Computed values

Cl2CrF4La (I4/mmm), spins alternating (001) planes | GGA-PBEsol | magnetic moment per atom 0.00 μ_B/atom
S6SnTiZr (R3) | PET-MAD-S 1.6+D3(BJ) (machine-learned potential) | elastic stiffness constant C44 10.20 GPa | Hill-averaged Poisson ratio 0.238
Pt16BiAs (C2/m) | r²SCAN | lowest ω_opt(Γ) (< 0 if imaginary) -75.88 cm-1
O8Ti3V (Immm), -0.75% biaxial strain in the (100) plane | GGA-PBEsol | magnetic moment per atom 0.08 μ_B/atom
MgMnNb6 (Pm-3), -2.4% uniaxial strain along [111] | r²SCAN | lattice parameter along the a axis 5.155 angstrom | density ρ 7.723 g/cm^3 | average distance from each atom to its closest neighbor 2.570 angstrom | minimum first-shell distance around Mn 2.807 angstrom | maximum first-shell bond length around manganese 2.912 angstrom | average strain perpendicular to the loading direction 1.106 %
BeSe5Zn4 (I-4), on the lattice of BeCd4Se5 | HSE | average distance from each atom to its closest neighbor 2.497 angstrom | avg. NN distance at the Zn site (4 neighbors) 2.612 angstrom
Mn3FeHg2Al2 (Fmmm) | GGA-PBEsol | lowest ω_opt(Γ) (< 0 if imaginary) 69.40 cm-1
HfSe2Te6Zr3 (P2/m) | rev-vdW-DF2 | volume 28.8 Å^3/atom
C10H12N2 (P21/c), at 1.5 GPa | rVV10 | electron effective mass 1.26 m₀
α-C3Mg2, -1% biaxial strain in the (001) plane | GGA-PBEsol | volume 12.3 Å^3/atom
CTaW2 (Cmmm) | sX-LDA | calculated energy gap 0.00 eV
C4H2N2O4 (P2_1/c), at 4.5 GPa | HSE | calculated energy gap 3.54 eV
CdHgMg2Se4 (I-42m) | HSE | formation energy from the elements -0.97 eV/atom
Br3CdH3S (P1) | PET-MAD-S 1.6+D3(BJ) (machine-learned potential) | formation energy from the elements -0.61 eV/atom
Ag2GeSTe2 (Cmc2_1) | LAK | formation energy from the elements -0.18 eV/atom
half-Heusler BiErPd | r²SCAN | magnetic moment per atom 0.97 μ_B/atom
V2Zr (P6/mmm) | HSE | calculated energy gap 0.00 eV; vs experimental value: V2Zr (Fd-3m): band gap 0 eV (a metal, no gap)
CaGeO5Ti (C2/c) | TPSSh | calculated minimum direct band gap 4.016 eV
Fe2Ni2PdPt2 (C2/m) | TM | electronic DOS in a window of about ±0.2 eV centered on the Fermi energy 0.816 states/eV per atom | spin polarization near EF -61.24 % | max. atomic spin moment ms 2.932 μB
Al5AsGaN5 (P1), +2.4% biaxial strain in the (001) plane | r²SCAN+D3(BJ)-ATM | volume 12.4 Å^3/atom
Co6PdPt (P4/mmm), +3.6% uniaxial strain along [110], other dimensions held | r²SCAN-L | magnetic moment per atom 1.44 μ_B/atom
CuFSSr (P4/nmm) | BLYP+D3(BJ) (remark: doubtful) | direction-averaged hole mass mh (harmonic mean) 0.963 m₀
In3Mg2 (R-3m), -4.5% biaxial strain in the (11-20) plane | r²SCAN | electronic DOS in a window of about ±0.2 eV centered on the Fermi energy 0.319 states/eV per atom | strain energy per atom 20.59 meV atom⁻¹ | average in-plane stress (tensile positive) -3.158 GPa
TaAs (Cmcm) | AM05 | electronic DOS in a window of about ±0.4 eV centered on the Fermi energy 0.476 states/eV per atom